Formula & System & Method & Remark & Integrated s spin density within the atom's PAW sphere [electrons] & p-projected spin density integrated over the atomic PAW sphere [electrons] \\
\hline
InGaZnO$_4$ (amorphous, low density, 4.75 g/cm³) & O atom (neighbours Ga at 1.82 Å (which has 4 O), Ga at 1.88 Å (4 O), In at 2.22 Å (4 O); 4.44 Å from the defect) at interstitial H (charge 0; as a hydroxyl; nearest metals Ga at 2.4 Å, Zn at 2.6 Å, In at 2.7 Å, Ga at 3.2 Å and Zn at 3.2 Å) & LAK on r2SCAN geometries & a learned potential made the glass; it may ionize in a larger cell & 0.008 & 0.032 \\